With DFT (r2SCAN), we obtain for the (100) surface of Cr3GeN (space group No. 113) (terminated by Cr over CrGeN) a moment within spheres of topmost atoms (Cr) of 2.87 μB.
Calculations on the (121) surface of Ni4Pt (space group No. 87) (terminated by Ni4Pt over Ni4Pt) with DFT (r2SCAN) yield a moment within spheres of topmost atoms (Ni) of 0.92 μB and a moment within spheres of topmost atoms (Pt) of 0.34 μB.
With DFT (r2SCAN), we obtain for the (001) surface of tetragonal chromium monoboride (terminated by Cr over B) a moment within spheres of topmost atoms (Cr) of 2.22 μB.
With DFT (r2SCAN), we obtain for the (110) surface of HfNi5 (space group F-43m) (ending in half a plane of Ni over HfNi3) a moment within spheres of topmost atoms (Ni) of 0.55 μB.
With r2SCAN+U, we obtain for the (102) surface of Co2O11Se2V2 (space group No. 11) (terminated by O over O, 3 O, O4Se, Co2V2O2 and Se) a moment within spheres of topmost atoms (Co) of 2.54 μB.
With DFT (r2SCAN), we obtain for the (101) surface of C38-type manganese aluminum germanide (terminated by Al over Mn) a moment within spheres of topmost atoms (Mn) of 3.38 μB.
With r2SCAN+U, we obtain for the (001) surface of cobaltous sulfate (space group No. 63) (terminated by half a plane of Co over O) a moment within spheres of topmost atoms (Co) of 2.49 μB.
Calculations on the (111) surface of Heusler GeMnRu2 (terminated by half a plane of Ge over Ru) with DFT (r2SCAN) yield a moment within spheres of topmost atoms (Mn) of 3.44 μB.
Calculations on the (010) surface of Cu2V2O7 (space group Fdd2) (ending in O over CuO) with DFT (r2SCAN) yield a moment within spheres of topmost atoms (Cu) of 0.59 μB.
Calculations on the (001) surface of CoIr3 (space group C2/m) (ending in half a plane of Co over Ir) with DFT (r2SCAN) yield a moment within spheres of topmost atoms (Co) of 2.21 μB.
Calculations on the (001) surface of CrF6Nb (space group No. 139) (terminated by F over CrNbF4) with r2SCAN+U yield a moment within spheres of topmost atoms (Cr) of 3.07 μB and a moment within spheres of topmost atoms (Nb) of 0.43 μB.
With r2SCAN+U, we obtain for the (11-20) surface of CaCo2F6 (space group No. 162) (terminated by 2 F over F) a moment within spheres of topmost atoms (Co) of 2.57 μB.
Calculations on the (110) surface of CaMn2O6Sr (space group No. 26) (terminated by O over half a plane of Mn and O) with r2SCAN+U yield a moment within spheres of topmost atoms (Mn) of 1.47 μB.
With DFT (r2SCAN), we obtain for the (123) surface of Sc5ZrIn6 (space group Immm) (ending in Sc5ZrIn6 over Sc5ZrIn6) a moment within spheres of topmost atoms (Sc) of 0.39 μB and a moment within spheres of topmost atoms (Zr) of 0.69 μB.
Calculations on the (100) surface of K2CuF4 (space group Cmce) (ending in F over K) with DFT (r2SCAN) yield a moment within spheres of topmost atoms (Cu) of 0.76 μB.
With DFT (r2SCAN), we obtain for the (010) surface of dichromium boride (space group No. 70) (terminated by Cr over Cr2B2) a moment within spheres of topmost atoms (Cr) of 2.75 μB.
With DFT (r2SCAN), we obtain for the (114) surface of Co4GeMn3 (space group No. 139) (terminated by Co4GeMn3 over Co4GeMn3) a moment within spheres of topmost atoms (Co) of 1.65 μB and a moment within spheres of topmost atoms (Mn) of 3.58 μB.
With DFT (r2SCAN), we obtain for the (111) surface of antiperovskite Mn3NiN (space group Pm-3m) (ending in half a plane of N over Mn3Ni) a moment within spheres of topmost atoms (Ni) of 0.54 μB.
Calculations on the (131) surface of MnPd3Pt2 (space group Cmmm) (ending in MnPd3Pt2 over MnPd3Pt2) with DFT (r2SCAN) yield a moment within spheres of topmost atoms (Mn) of 4.26 μB.
With r2SCAN+rVV10, we obtain for the (11-1) surface of MoO2Sn (space group No. 12) (terminated by O over SnMo) a moment within spheres of topmost atoms (Mo) of 0.30 μB.
With DFT (r2SCAN), we obtain for the (103) surface of RuTi2V2 (space group No. 139) (terminated by V over Ti) a moment within spheres of topmost atoms (V) of 1.98 μB.
With DFT (r2SCAN), we obtain for the (100) surface of MnAl (space group Pmma) (ending in MnAl over MnAl) a moment within spheres of topmost atoms (Mn) of 3.75 μB.
Calculations on the (001) surface of MnCo3Ga4 (space group P4/mmm) (ending in half a plane of Mn over Ga) with DFT (r2SCAN) yield a moment within spheres of topmost atoms (Mn) of 4.05 μB and a moment within spheres of topmost atoms (Co) of 0.78 μB.
Calculations on the (0001) surface of Ca2MnPt3 (space group No. 166) (terminated by half a plane of Mn over Ca) with DFT (r2SCAN) yield a moment within spheres of topmost atoms (Mn) of 4.16 μB.